Calculated properties

When the Ba2MgAu(11-20) surface (space group R3m, No. 160) (19.0 Å thin film) is calculated with SCAN+rVV10, the work function is 2.75 eV.
When the (001) surface of AgAsS (space group Pnma) (14.8 Å film) is calculated with LAK, the work function is 4.84 eV.
We ran LDA on the FeCo4Ni7(001) surface (space group P-1, No. 2) (6.0 Å thin film) and found that its work function is 5.24 eV.
We ran HSE12s on the Sr3Cu2Ge3(010) surface (space group Cmcm, No. 63) (11.4 Å thin film) and found that its work function is 3.12 eV.
When the RuPtNi2(100) surface (space group I-4m2, No. 119) (5.4 Å thin film) is calculated with PBEsol, the work function is 5.22 eV.
When a neutral Te vacancy (site 7 of 9) in a sheet of Hf4ZrSTe9 (30-atom cell) is calculated with PBEsol (remark: doubtful), the work function is 4.68 eV.
We ran HSE06 on the (100) surface of TaFePt2 (space group I4/mmm) (3.8 Å film) and found that its work function is 4.82 eV.
We ran HSE06 on a film with its surfaces parallel to the (11-20) planes of Mg2Pd3Sb (ca. 9 Å thick, in the ordered crystal's own setting, outermost Mg sites occupied by Cd) and found that its work function is 4.40 eV.
When the SrLa2Sn2(100) surface (space group P4/mbm, No. 127) (4.5 Å thin film) is calculated with SG4, the work function is 2.47 eV.
We ran r²SCAN+SOC on the fluorite PaO2(110) surface (3.8 Å thin film) and found that its work function is 2.25 eV.
We ran PBEsol on the (001) surface of LaZrTe3 (space group C2/m) (9.4 Å film) and found that its work function is 4.60 eV.
We ran r²SCAN+SOC on the TiTaW4(100) surface (space group Cmmm, No. 65) (8.9 Å thin film) and found that its work function is 4.78 eV.